Zn₂TiMoN₄ in P6₃mc
functional: r²SCAN
ΔH_f: -0.70 eV atom⁻¹